Computed values

| compound | case | method | remark | IR intensity per cell with the field normal to the surface [km/mol] |
|---|---|---|---|---|
| otherwise hydrogen-covered silicon (110) face | band of the symmetric Si-Cl stretch of Cl bonded to Si (mixed with the Si-Si stretch of SiH bonded to two Cl and Si; one mode per cell) at the reacting site after the step SiHCl3(g) → SiHCl2* + Cl* (at two bonded surface atoms (bare Si and bare Si)), simulation cell of 1.3 nm² | rev-vdW-DF2 | not checked against measurements; the product may have lower forms | 31 |